Calculations on orthorhombic Pt$_{2}$Cu$_{5}$Zn [Pbam, No. 55] with r2SCAN meta-GGA yield an imaginary dielectric function ε$_{2}$ (interband only) at 0.5 eV of 18, an imaginary dielectric function ε$_{2}$ (interband only) at 0.75 eV of 27, an imaginary dielectric function ε$_{2}$ (interband only) at 1 eV of 58, an imaginary dielectric function ε$_{2}$ (interband only) at 1.25 eV of 44, an imaginary dielectric function ε$_{2}$ (interband only) at 1.5 eV of 29 and an imaginary dielectric function ε$_{2}$ (interband only) at 2 eV of 17.